Computed values

formula  space group  system  theory  remark  result
C16H30Si2  P-1  under 1 GPa pressure  rVV10  doubtful  electron band mass 4.61 m₀
Cu2CdHfSe2Te2  Fmm2  -  GGA-PBEsol  -  atomic volume 26 Å3/atom
Ba2LaNbO6  C2/m  -  r²SCAN  doubtful: it includes the strain energy of another functional's geometry  heat of formation -3.3 eV per atom
Ru7Ga3  C2/m  -  MACE-MPA-0 (machine-learned potential)  without LO-TO splitting  highest optical phonon frequency at Γ 219 cm^-1